Calculated properties

Nb11Ta (space group No. 71) was studied in r2SCAN meta-GGA, where its atomic volume equals 18.0 Å^3/atom.

Within r2SCAN meta-GGA, CuBaGe2 (space group No. 166) is found to have an enthalpy of formation of -0.37 eV/atom.

Within WC, OsRbCsO4 (space group No. 82) (remark: doubtful: it includes the strain energy of another functional's geometry) is found to have an enthalpy of formation of -1.40 eV/atom.

Al6NAs5 (space group R3) was studied in HSE06 hybrid DFT, where its bulk modulus B0 equals 87 GPa.

Ba2GeO4 (space group No. 40) was studied in GGA-PBEsol, where its atomic volume equals 17.6 Å^3/atom.

L10 VIr (space group P4/mmm) was studied in mTASK, where its D(E) averaged from about 0.2 eV below to about 0.2 eV above EF equals 0.974 states/eV per atom and its average electron speed at the Fermi level equals 4.880 10⁵ m/s.

Within r2SCAN meta-GGA, Tl2TiFCl4 (space group P4/mmm) is found to have a highest spin magnetic moment among all atomic sites of 0.869 Bohr magnetons.

Within DD-RSH-CAM, C6H2B2Cl2O4 (space group No. 2) (at 4 GPa) is found to have a computed smallest direct gap of 5.929 eV.

Within r2SCAN+rVV10, SnSb2Te4 (space group No. 166) (-0.75% uniaxial strain along [1-100]) is found to have an elastic strain energy of 0.329 meV atom⁻¹ and a σ_uniaxial (tensile > 0) of -0.423 GPa.

Within MACE-MPA-0 (machine-learned potential), KRbS5 (space group No. 8) is found to have an atomic volume of 33.4 Å^3/atom.

Within DFT-LDA, CrGaInScO6 (space group No. 146) is found to have a highest spin magnetic moment among all atomic sites of 2.769 Bohr magnetons.

W3V (space group No. 71) (-1.6% biaxial strain in the (010) plane) was studied in AM05, where its D(E) averaged from about 0.2 eV below to about 0.2 eV above EF equals 0.404 states/eV per atom and its average electron speed at the Fermi level equals 7.086 10⁵ m/s.